{"formula": "CoFeSb4O12", "sg": "Cmmm", "case": "antimony-121 Mössbauer spectra", "xc": "DFT-r2SCAN", "⟨δ⟩ relative to InSb [mm/s]": 7.51}
{"formula": "Cs3NdAc2Se6", "sg": "C2/m", "xc": "r²SCAN+rVV10", "hole effective mass along [100] [m_0]": 0.95, "effective hole mass parallel to b [m_0]": 0.96, "effective mass of holes along c* [m_0]": 3.1}